compound  space group  case  functional  result
Fe15O16 (iron oxide)  P1  -  r²SCAN+U  mass density 5.50 g/cm3; energy relative to competing phases 59 meV atom⁻¹
Al54AsN53  R3  -  HSE06 hybrid DFT  calculated band gap E_g 4.5 eV
CaGa4  I4/mmm  (112) surface  r2SCAN meta-GGA  work function φ 3.9 eV
Pd3P  Pnma  (110) surface  r2SCAN meta-GGA  work function φ 5.0 eV
Zr4GaC2 (zirconium gallium carbide)  Cmcm  -  r2SCAN meta-GGA  mass density 6.60 g/cm3; energy relative to competing phases 30 meV atom⁻¹; atomization energy per atom 6.66 eV atom⁻¹; DOS at E_F 0.47 per eV per atom
intermetallic Ta5Ru  C2/m  -  r2SCAN meta-GGA  fully quasi-harmonic mean linear thermal expansivity at T = 300 K computed with r2SCAN 6.1 10⁻⁶/K; r²SCAN fraction of the positive part of CTE(300 K) compensated by modes with γ_i < 0 0.00 %
WSi (tungsten silicide)  P2_13  (2 0 1) facet  r2SCAN meta-GGA  work function φ 4.6 eV
GaAl3N4  Pm  Mg on Ga's site  r²SCAN, against HSE06's band edges  acceptor level position above E_v 0.97 eV; deepest defect energy level (above the VBM or below the CBM, whichever is closer) 0.97 eV
LiSc3O4  I4/mmm  -  r²SCAN+rVV10  magnetic moment per atom 0.0 Bohr magnetons per atom
(1 1 2)-oriented intermetallic CaNbPd6 surface  P4/mmm  -  r2SCAN meta-GGA  work function φ 4.2 eV
NaBiTi2O6  R3  -  r2SCAN meta-GGA  enthalpy of formation -2.6 eV atom⁻¹
2H-tungsten diselenide  -  Sn(Se) defect  r²SCAN+rVV10, against HSE06's band edges  E_C − E_D 1.40 eV; acceptor level position above E_v 0.63 eV; deepest defect energy level (above the VBM or below the CBM, whichever is closer) 0.63 eV
sodalite-type Sr4Al6O12S  -  -  r2SCAN meta-GGA  mass density 3.07 g/cm3; energy relative to competing phases 9 meV atom⁻¹; atomization energy per atom 6.10 eV atom⁻¹
NdNiO3  Pnma  -  r2SCAN meta-GGA  mass density 7.56 g/cm3; energy relative to competing phases -68 meV atom⁻¹; DOS at E_F 0.11 per eV per atom
potassium lanthanum sulfide (KLaS2)  R-3m  gap: HSE06, wavelength: 589, thickness: 500  r²SCAN with independent particles and HSE06's gap, at 589 nm  refractive index at 589 nm (for photon energies below the direct gap) 2.21; birefringence at 589 nm (if below the direct band gap) 0.142
NiTeO4  P2_1/c  -  r²SCAN+U  mass density 6.29 g/cm3; energy relative to competing phases -55 meV atom⁻¹
(1 0 2)-oriented Zn4TeSe2S surface  I-4  -  r²SCAN+rVV10  ionization potential (semilocal DFT) 5.80 eV; EA (semi-local DFT) 3.95 eV
ScInS3  I41/amd  -  r2SCAN meta-GGA  r2SCAN high-frequency relative permittivity 6.30
intermetallic TiCuGa2  P4/mmm  -  r²SCAN+rVV10  mass density 7.38 g/cm3; energy relative to competing phases -30 meV atom⁻¹; atomization energy per atom 4.19 eV atom⁻¹; DOS at E_F 0.38 per eV per atom
(1 0 2)-oriented chalcopyrite cadmium tin arsenide surface  I-42d  -  r2SCAN meta-GGA  E_surf 0.6 J/m²
intermetallic Mn5Sn7  I4mm  -  r2SCAN meta-GGA  V/N 21 A^3/atom
Sr3Fe2TeO9  P-3m1  -  r2SCAN meta-GGA  enthalpy of formation -2.3 eV atom⁻¹
CaO3 (calcium oxide)  Aea2  start: r²SCAN  G0W0 from r²SCAN  lowest direct E_g^QP (G0W0 from r2SCAN) 5.99 eV; difference between the direct and fundamental band gaps (G0W0 from r2SCAN) 0.00 eV
YCu2Te3 (yttrium copper telluride)  C2/m  -  r²SCAN+rVV10  V/N 27 A^3/atom